Calculated properties

We ran r2SCAN on HSE06 geometries on an antimony dopant on a silicon site (SbSi) in low quartz (SiO2) (charge 0, spin 1/2, about C1 symmetry, nucleus: O with 1 Si at 1.62 Å and 1 Sb at 1.90 Å, 1.9 Å from the atom with the most spin) (remark: in a test radical the isotropic part was over 25% off the all-electron value) and found that its ¹⁷O isotropic hyperfine coupling constant is -38.4 MHz and its ¹⁷O anisotropic hfi parameter (A∥ − a)/2 is -7.53 MHz.